Relaxed structures from a DFT study of H2O adsorbed on Mo(321) precovered with 7.2 Br per nm²

They can include metastable forms and reference structures, such as a clean host or a free molecule. Learned potentials proposed many of the starting structures, and made any amorphous part.

A slab (Br8H2Mo66O), relaxed in rev-vdW-DF2 with the first 30 atoms held:
77
Lattice="9.9571 0 0 -1.9914 11.1768 0 0 0 25" pbc="T T F"
Mo 0 0 6
Mo 7.966 1.863 6
Mo 5.974 3.726 6
Mo 3.983 5.588 6
Mo 1.991 7.451 6
Mo 0 9.314 6
Mo 2.987 0.532 6.841
Mo 0.996 2.395 6.841
Mo 8.961 4.258 6.841
Mo 6.97 6.121 6.841
Mo 4.978 7.983 6.841
Mo 2.987 9.846 6.841
Mo 5.974 1.065 7.683
Mo 3.983 2.927 7.683
Mo 1.991 4.79 7.683
Mo 0 6.653 7.683
Mo 7.966 8.516 7.683
Mo 5.974 10.379 7.683
Mo 8.961 1.597 8.525
Mo 6.97 3.46 8.525
Mo 4.978 5.322 8.525
Mo 2.987 7.185 8.525
Mo 0.996 9.048 8.525
Mo -0.996 10.911 8.525
Mo 3.983 0.266 9.366
Mo 1.991 2.129 9.366
Mo 0 3.992 9.366
Mo 7.966 5.854 9.366
Mo 5.974 7.717 9.366
Mo 3.983 9.58 9.366
Mo 6.987 0.805 10.225
Mo 5.004 2.66 10.193
Mo 3.009 4.525 10.222
Mo 1.012 6.377 10.214
Mo -0.977 8.253 10.236
Mo 6.99 10.101 10.214
Mo 8.008 3.186 11.036
Mo 6.029 5.039 11.049
Mo 4.006 6.906 11.026
Mo 0.047 1.294 11.059
Mo 2.019 8.761 11.072
Mo 0.028 10.623 11.072
Mo 4.981 0.015 11.877
Mo 3.019 1.825 11.885
Mo 1.017 3.715 11.903
Mo -0.952 5.578 11.926
Mo 6.962 7.438 11.872
Mo 4.989 9.315 11.9
Mo 7.989 0.522 12.714
Mo 4.055 4.214 12.657
Mo 0.006 7.904 12.746
Mo 6.026 2.354 12.769
Mo 2.014 6.095 12.822
Mo 7.931 9.777 12.801
Mo 5.01 6.675 13.443
Mo 3.002 8.516 13.442
Mo 1.025 1.078 13.496
Mo 9.041 2.931 13.458
Mo 6.985 4.807 13.487
Mo 0.972 10.374 13.558
Mo 2.077 3.377 14.224
Mo 5.936 9.086 14.302
Mo 3.917 10.891 14.252
Mo 3.964 1.706 14.373
Mo -0.081 5.325 14.418
Mo 7.907 7.066 14.354
Br 5.996 3.144 15.441
Br -1.039 10.483 15.406
Br 2.362 5.624 15.544
Br 2.264 9.333 15.849
Br -0.078 3.074 16.01
Br 5.711 7.096 16.041
Br 5.551 10.785 16.316
H 2.678 0.803 16.63
O 3.488 1.358 16.581
Br -0.773 6.727 16.57
H 4.187 0.856 17.047

A slab (Br8H2Mo66O), relaxed in rev-vdW-DF2 with the first 30 atoms held:
77
Lattice="9.9571 0 0 -1.9914 11.1768 0 0 0 25" pbc="T T F"
Mo 0 0 6
Mo 7.966 1.863 6
Mo 5.974 3.726 6
Mo 3.983 5.588 6
Mo 1.991 7.451 6
Mo 0 9.314 6
Mo 2.987 0.532 6.841
Mo 0.996 2.395 6.841
Mo 8.961 4.258 6.841
Mo 6.97 6.121 6.841
Mo 4.978 7.983 6.841
Mo 2.987 9.846 6.841
Mo 5.974 1.065 7.683
Mo 3.983 2.927 7.683
Mo 1.991 4.79 7.683
Mo 0 6.653 7.683
Mo 7.966 8.516 7.683
Mo 5.974 10.379 7.683
Mo 8.961 1.597 8.525
Mo 6.97 3.46 8.525
Mo 4.978 5.322 8.525
Mo 2.987 7.185 8.525
Mo 0.996 9.048 8.525
Mo -0.996 10.911 8.525
Mo 3.983 0.266 9.366
Mo 1.991 2.129 9.366
Mo 0 3.992 9.366
Mo 7.966 5.854 9.366
Mo 5.974 7.717 9.366
Mo 3.983 9.58 9.366
Mo 6.993 0.79 10.22
Mo 4.998 2.656 10.213
Mo 3.004 4.534 10.229
Mo 1.011 6.381 10.207
Mo -0.973 8.253 10.227
Mo 6.994 10.112 10.206
Mo 7.987 3.177 11.027
Mo 0.043 10.635 11.045
Mo 0.041 1.314 11.06
Mo 6.007 5.045 11.073
Mo 4.018 6.91 11.067
Mo 2.042 8.75 11.058
Mo 3.009 1.852 11.905
Mo 0.998 3.722 11.856
Mo -0.981 5.583 11.915
Mo 6.994 7.451 11.863
Mo 5.015 9.295 11.916
Mo 3.004 11.173 11.89
Mo 7.972 0.502 12.723
Mo 4.002 4.198 12.714
Mo 0.038 7.969 12.729
Mo 8.033 9.802 12.749
Mo 5.959 2.352 12.763
Mo 1.98 6.055 12.796
Mo 0.985 1.112 13.482
Mo 8.969 2.947 13.482
Mo 6.983 4.757 13.468
Mo 3.034 8.602 13.476
Mo 1.083 10.364 13.463
Mo 4.966 6.632 13.58
Mo 3.961 1.607 14.303
Mo 1.911 3.387 14.331
Mo -0.008 5.313 14.303
Mo 7.87 7.183 14.286
Mo 6.036 9.055 14.305
Mo 4.044 10.941 14.383
Br 2.909 6.764 15.278
Br -1.878 10.616 15.391
H 7.089 2.012 15.556
Br 6.23 5.644 15.828
O 6.639 1.27 16.031
Br 1.687 10.769 16.032
Br -0.219 3.306 16.08
Br -0.403 7.024 16.285
Br 3.495 3.152 16.378
H 7.296 0.86 16.634
Br 4.953 9.441 16.61

A slab (Br8H2Mo66O), relaxed in rev-vdW-DF2 with the first 30 atoms held:
77
Lattice="9.9571 0 0 -1.9914 11.1768 0 0 0 25" pbc="T T F"
Mo 0 0 6
Mo 7.966 1.863 6
Mo 5.974 3.726 6
Mo 3.983 5.588 6
Mo 1.991 7.451 6
Mo 0 9.314 6
Mo 2.987 0.532 6.841
Mo 0.996 2.395 6.841
Mo 8.961 4.258 6.841
Mo 6.97 6.121 6.841
Mo 4.978 7.983 6.841
Mo 2.987 9.846 6.841
Mo 5.974 1.065 7.683
Mo 3.983 2.927 7.683
Mo 1.991 4.79 7.683
Mo 0 6.653 7.683
Mo 7.966 8.516 7.683
Mo 5.974 10.379 7.683
Mo 8.961 1.597 8.525
Mo 6.97 3.46 8.525
Mo 4.978 5.322 8.525
Mo 2.987 7.185 8.525
Mo 0.996 9.048 8.525
Mo -0.996 10.911 8.525
Mo 3.983 0.266 9.366
Mo 1.991 2.129 9.366
Mo 0 3.992 9.366
Mo 7.966 5.854 9.366
Mo 5.974 7.717 9.366
Mo 3.983 9.58 9.366
Mo 6.994 0.785 10.207
Mo 5.006 2.665 10.214
Mo 3.008 4.534 10.198
Mo 1.008 6.393 10.224
Mo -0.983 8.252 10.205
Mo 6.992 10.116 10.235
Mo 6.011 5.06 11.035
Mo 4.029 6.902 11.043
Mo 2.017 8.76 11.035
Mo 0.032 1.316 11.07
Mo 8.016 3.171 11.065
Mo 0.032 10.621 11.078
Mo 3.008 1.857 11.831
Mo 5.002 0.014 11.906
Mo 1.022 3.695 11.902
Mo -0.975 5.609 11.888
Mo 7.005 7.437 11.931
Mo 4.973 9.291 11.874
Mo 6.004 2.409 12.71
Mo 4.022 4.213 12.72
Mo 2.057 6.064 12.714
Mo 7.964 9.767 12.748
Mo 7.946 0.481 12.792
Mo 0.029 7.945 12.828
Mo 3.03 8.529 13.441
Mo 9.013 3.017 13.495
Mo 7.033 4.808 13.472
Mo 4.983 6.639 13.541
Mo 1.021 10.392 13.455
Mo 0.999 1.046 13.565
Mo 3.913 1.64 14.286
Mo 2.076 3.431 14.263
Mo 0.087 5.304 14.324
Mo 5.928 8.976 14.341
Mo 3.977 10.962 14.276
Mo 7.873 7.173 14.415
Br 8.908 1.175 15.306
Br 0.273 7.71 15.518
O 4.609 5.955 15.677
Br 2.263 0.13 15.849
H 3.687 5.689 15.9
Br 7.781 4.968 16.026
Br 3.619 9.033 16.049
Br 5.581 1.534 16.27
H 4.919 6.58 16.364
Br 1.57 4.476 16.525
Br 7.062 8.497 16.609

A slab (Br8H2Mo66O), relaxed in rev-vdW-DF2 with the first 30 atoms held:
77
Lattice="9.9571 0 0 -1.9914 11.1768 0 0 0 25" pbc="T T F"
Mo 0 0 6
Mo 7.966 1.863 6
Mo 5.974 3.726 6
Mo 3.983 5.588 6
Mo 1.991 7.451 6
Mo 0 9.314 6
Mo 2.987 0.532 6.841
Mo 0.996 2.395 6.841
Mo 8.961 4.258 6.841
Mo 6.97 6.121 6.841
Mo 4.978 7.983 6.841
Mo 2.987 9.846 6.841
Mo 5.974 1.065 7.683
Mo 3.983 2.927 7.683
Mo 1.991 4.79 7.683
Mo 0 6.653 7.683
Mo 7.966 8.516 7.683
Mo 5.974 10.379 7.683
Mo 8.961 1.597 8.525
Mo 6.97 3.46 8.525
Mo 4.978 5.322 8.525
Mo 2.987 7.185 8.525
Mo 0.996 9.048 8.525
Mo -0.996 10.911 8.525
Mo 3.983 0.266 9.366
Mo 1.991 2.129 9.366
Mo 0 3.992 9.366
Mo 7.966 5.854 9.366
Mo 5.974 7.717 9.366
Mo 3.983 9.58 9.366
Mo 6.984 0.807 10.234
Mo 4.998 2.657 10.211
Mo 3.005 4.529 10.228
Mo 1.024 6.385 10.199
Mo -0.981 8.267 10.214
Mo 6.989 10.11 10.207
Mo 0.045 1.304 11.064
Mo 8.001 3.172 11.069
Mo 6.016 5.025 11.056
Mo 4.027 6.903 11.072
Mo 2.042 8.759 11.057
Mo 0.037 10.634 11.075
Mo 4.992 -0.001 11.864
Mo 3 1.86 11.918
Mo 1.014 3.742 11.864
Mo -0.98 5.579 11.869
Mo 6.996 7.455 11.864
Mo 5 9.307 11.909
Mo 7.979 0.458 12.714
Mo 3.992 4.185 12.718
Mo 0.012 7.917 12.66
Mo 5.957 2.314 12.818
Mo 1.991 6.058 12.786
Mo 7.948 9.788 12.818
Mo 0.983 1.223 13.504
Mo 8.97 2.903 13.465
Mo 6.973 4.921 13.49
Mo 4.994 6.617 13.465
Mo 2.981 8.629 13.507
Mo 0.996 10.33 13.487
Mo 3.976 1.563 14.334
Mo 0.001 5.333 14.292
Mo 7.926 7.123 14.315
Mo 3.907 10.848 14.349
Mo 1.909 3.451 14.389
Mo 5.992 9 14.352
Br 7.034 3.056 15.279
Br -1.002 10.523 15.28
Br 3.108 6.805 15.364
H 0.505 7.855 15.527
O -0.161 7.155 15.764
Br 3.717 3.297 16.264
Br 5.678 10.763 16.26
Br 2.293 11.078 16.425
Br 0.397 4.069 16.542
Br 6.707 7.468 16.555
H -0.245 7.068 16.74
